PBEsol predicts that V3Se in I-42m (+4.5% uniaxial strain along [001], other dimensions held) has a N(E) within ~0.4 eV of E_F of 0.985 states/eV per atom, an E_strain of 24.17 meV per atom and an axial stress under uniaxial loading (tensile positive) of 11.96 GPa.
r2SCAN+D3(BJ) predicts that NbPt3Se6Te2 in P3m1 has a volumetric mass density of 8.603 g cm⁻³, a mean distance to the closest neighbouring atom of 2.578 Å, a unit-cell edge length a of 3.758 Å and an average Nb-site bond length (6 nearest neighbors) of 2.654 Å.
PET-OMat-S (machine-learned potential) gives LaCu2AsP in Cmcm a formation energy per atom of -0.70 eV atom⁻¹.
PBEsol gives MnFe3In4 in P4/mmm (remark: doubtful) a N(E) within ~0.2 eV of E_F of 1.223 states/eV per atom, an E_MCA (positive: easy axis, negative: easy plane) of -0.252 meV per atom and a uniaxial magnetocrystalline anisotropy constant K_u (positive for easy axis) of -2.546 MJ/m³.